First-principles data

We ran r2SCAN on a cadmium–cadmium defect pair (Cd_Ga–Cd_Ga) in GaN and found that its lowest energy found at a separation of 4.5 Å relative to the nearest-neighbor pair (charge state -2) is -0.28 eV. We ran r2SCAN on a hafnium–magnesium defect pair (Hf_Si–Mg_Si) in beta-Si3N4 (space group P63/m) and found that its lowest energy found at a separation of 3.89 Å relative to the nearest-neighbor pair (charge state -2) is -0.51 eV. When an indium–indium defect pair (In_Zn–In_Zn) in ZnO is calculated with r2SCAN, the lowest energy found at a separation of 4.56 Å relative to the nearest-neighbor pair (charge state +2) is -0.14 eV. We ran r2SCAN on Lu on Hf's site next to N on O's site in monoclinic HfO2 (space group P21/c) and found that its lowest energy found at a separation of 3.84 Å relative to the nearest-neighbor pair (charge state -2) is -0.20 eV, its lowest energy found at a separation of 4.02 Å relative to the nearest-neighbor pair (charge state -2) is -0.20 eV, its lowest energy found at a separation of 4.24 Å relative to the nearest-neighbor pair (charge state -2) is -0.20 eV, its lowest energy found at a separation of 4.36 Å relative to the nearest-neighbor pair (charge state -2) is -0.21 eV, its lowest energy found at a separation of 4.45 Å relative to the nearest-neighbor pair (charge state -2) is -0.19 eV and its lowest energy found at a separation of 4.49 Å relative to the nearest-neighbor pair (charge state -2) is -0.12 eV. We ran r2SCAN on an indium–silicon defect pair (In_Ga–Si_Ga) in GaAs and found that its lowest energy found at a separation of 5.67 Å relative to the nearest-neighbor pair (charge state +1) is 0.03 eV. When a magnesium–sulfur defect pair (Mg_Ga–S_P) in GaP is calculated with r2SCAN, the lowest energy found at a separation of 4.52 Å relative to the nearest-neighbor pair (charge state 0) is 0.56 eV. When a strontium–vacancy defect pair (Sr_Zr–V_O) in m-ZrO2 is calculated with r2SCAN, the lowest energy found at a separation of 4.91 Å relative to the nearest-neighbor pair (charge state 0) is 1.22 eV and the lowest energy found at a separation of 5.02 Å relative to the nearest-neighbor pair (charge state 0) is 1.18 eV. When a boron–chlorine defect pair (B_C–Cl_C) in 4H-SiC is calculated with r2SCAN, the lowest energy found at a separation of 4.35 Å relative to the nearest-neighbor pair (charge state +2) is 0.45 eV and the lowest energy found at a separation of 4.36 Å relative to the nearest-neighbor pair (charge state +2) is 0.43 eV. We ran r2SCAN on a fluorine–vacancy defect pair (F_O–V_Ge) in rutile GeO2 (space group P42/mnm) (remark: F_O–v_Ge can rearrange into a lower defect) and found that its lowest energy found at a separation of 3.35 Å relative to the nearest-neighbor pair (charge state -3) is 1.46 eV, its lowest energy found at a separation of 3.45 Å relative to the nearest-neighbor pair (charge state -3) is 1.50 eV, its lowest energy found at a separation of 3.93 Å relative to the nearest-neighbor pair (charge state -3) is 1.62 eV, its lowest energy found at a separation of 4.33 Å relative to the nearest-neighbor pair (charge state -3) is 1.35 eV and its lowest energy found at a separation of 4.41 Å relative to the nearest-neighbor pair (charge state -3) is 1.42 eV. We ran r2SCAN on a silicon–vacancy defect pair (Si_Sc–V_O) in C-type Sc2O3 and found that its lowest energy found at a separation of 4.65 Å relative to the nearest-neighbor pair (charge state +3) is 1.34 eV and its lowest energy found at a separation of 4.8 Å relative to the nearest-neighbor pair (charge state +3) is 0.46 eV. We ran r2SCAN on a hafnium–scandium defect pair (Hf_Al–Sc_Al) in AlN and found that its lowest energy found at a separation of 4.37 Å relative to the nearest-neighbor pair (charge state +1) is 0.00 eV. When Ga on Si's site next to In on Si's site in diamond cubic Si (space group Fd-3m) is calculated with r2SCAN, the lowest energy found at a separation of 3.85 Å relative to the nearest-neighbor pair (charge state -2) is -0.27 eV, the lowest energy found at a separation of 4.52 Å relative to the nearest-neighbor pair (charge state -2) is -0.38 eV and the lowest energy found at a separation of 5.45 Å relative to the nearest-neighbor pair (charge state -2) is -0.39 eV.